First-principles data

GGA-PBE gives the (001) surface of WMo (Pmmm) (15.6 Å film) a density of states within about 0.2 eV of the Fermi level of 0.652 states/eV per atom.
GGA-PBE gives a (112̄0) slab of MoHfN₂ (P6̄m2, #187) (slab thickness = 6.0 Å) a density of states within about 0.2 eV of the Fermi level of 0.893 states/eV per atom.
GGA-PBE gives CoIrYSi₂ (I4̄m2, #119) a density of states within about 0.2 eV of the Fermi level of 0.437 states/eV per atom.
optB86b-vdW predicts that a (110) slab of bcc Mo (slab thickness = 11.2 Å) has a density of states within about 0.2 eV of the Fermi level of 0.844 states/eV per atom.
GGA-PBE gives a thin film exposing the (010) face of TiSi (ca. 8 Å thick) a density of states within about 0.2 eV of the Fermi level of 0.867 states/eV per atom.
GGA-PBEsol gives a (112̄0) slab of InTaSe₂ (P6̄m2, #187) (slab thickness = 8.5 Å) a density of states within about 0.2 eV of the Fermi level of 0.546 states/eV per atom.
rev-vdW-DF2 predicts that the (111) surface of VIr3 (Pm-3m) (6.6 Å film) has a density of states within about 0.2 eV of the Fermi level of 1.024 states/eV per atom.
GGA-PBEsol predicts that a two-dimensional structure of GeSSe (P2/m, #10) (4-layer stack) has a density of states within about 0.2 eV of the Fermi level of 0.149 states/eV per atom.
r2SCAN+rVV10 gives a two-dimensional structure of TaHf₂S₂Se₄ (Cm, #8) (1-layer-thick film) a density of states within about 0.2 eV of the Fermi level of 0.301 states/eV per atom.
LDA predicts that MoTiSi₄ (F222, #22) has a density of states within about 0.2 eV of the Fermi level of 0.339 states/eV per atom.
GGA-PBE gives a (112̄0) slab of Sn₂CuAu (P6̄m2, #187) (slab thickness = 4.3 Å) (remark: doubtful) a density of states within about 0.2 eV of the Fermi level of 0.385 states/eV per atom.
r²SCAN predicts that fcc La has a density of states within about 0.2 eV of the Fermi level of 1.803 states/eV per atom and a mean Fermi velocity of 4.212 10⁵ m/s.